Calculated properties

According to r2SCAN+rVV10, K2Ti6O12S (C2/m) has a D_calc of 3.28 g/cm^3, a decomposition energy (negative if stable) of 28 meV per atom and an E_coh of 6.36 eV per atom.

At the r2SCANh level, Na3ScO2(N3)2 (R-3m) shows a volume of 12.3 Å3/atom.

At the r2SCAN level, Heusler Ni2TiGa shows a shear modulus of 56 GPa and a Young's modulus (Y) of 153 GPa.

According to r2SCAN+rVV10, Rb3As7 (P2_1/m) has a D_calc of 3.77 g/cm^3, a decomposition energy (negative if stable) of 41 meV per atom and an E_coh of 2.81 eV per atom.

At the r2SCAN level, ordered In0.8Ga0.2P (C2) shows a volume of 24.6 Å3/atom.

According to r2SCAN, ScHfGe2 (Amm2) has a D_calc of 8.26 g/cm^3, an E_coh of 5.32 eV per atom and a total density of states (TDOS) at E_F of 0.337 per eV per atom.

According to PBE, TlHoTe2 (R-3m) (remark: 4f moments left out) has a net magnetic moment μ of 0.00 Bohr magnetons per atom.

At the r2SCAN level, Ba3LaSb3 (R3c) shows a D_calc of 5.53 g/cm^3, a decomposition energy (negative if stable) of -26 meV per atom and an E_coh of 3.92 eV per atom.

According to r2SCAN, Zn2GaPN4 (I-42m) has a formation energy of -0.55 eV per atom.

At the r2SCAN level, CrSi2N4 (P63/mmc) shows a largest atom-resolved magnetic moment of 0.95 Bohr magnetons, a J_s of 0.00 T and an energetic preference for ferromagnetism over the lowest-lying alternative ordering of -45 meV per magnetic atom.

At the r2SCAN level, RbLiMgO2 (C2/m) shows a volume of 13.9 Å3/atom.

According to PBE-1/2 on F 2p and O 2p, Th(SO4)F2 (P4/n) (shells: F 2p O 2p) has a band gap in PBE-1/2 on F 2p and O 2p of 7.45 eV.